DFT results

[r2SCAN meta-GGA] Ca3AlO (space group Pm-3m, cubic): formation energy = -1.40 eV per atom
[r2SCAN meta-GGA] CsLi2Tl2ScF8 (space group P-3m1, trigonal): density = 5.39 g/cm³, energy above competing phases = 39 meV/atom, cohesive energy = 4.45 eV/atom
[r2SCAN meta-GGA] LaOS (space group Cmce, orthorhombic): density = 5.29 g/cm³, energy above competing phases = -2 meV/atom, cohesive energy = 6.14 eV/atom
[a learned potential, on a structure that the potential relaxed and DFT didn't] Ba3LaSe3I (space group Pm-3m, cubic): volume by a learned potential, on a structure that it relaxed and DFT didn't = 33.93 Å³ per atom, formation energy by a learned potential, on a structure that it relaxed and DFT didn't = -2.015 eV per atom, energy above rivals by a learned potential, on a structure that it relaxed and DFT didn't = 158 meV per atom